formula  space group  system  method  remark  result
Pd4CuAl3  P4/mmm  -  PET-MAD-S 1.6 (machine-learned potential)  -  wavenumber of the lowest-lying optical phonon at the Brillouin zone centre (negative if imaginary) 75.11 1/cm
Pt2PdGa  Fmmm  -  MACE-MPA-0 (machine-learned potential)  -  Hill shear modulus 47.45 GPa; VRH-averaged elastic modulus E 131.0 GPa; highest Gamma-point phonon wavenumber of the calculated cell 225.3 1/cm; Hill-averaged Poisson ratio 0.381; polycrystalline longitudinal elastic wave velocity v_l 4.005 km/s; polycrystalline transverse sound velocity 1.758 km/s
V3N2  R-3c  -  DFT-PBEsol  without LO-TO splitting  highest phonon wavenumber at q = 0 (without LO–TO splitting) 663 1/cm
Cd2Si2AsP3  C2  fixed Cd2Ge2AsP3 cell  evGW@r2SCAN  -  theoretical band-gap energy 2.09 eV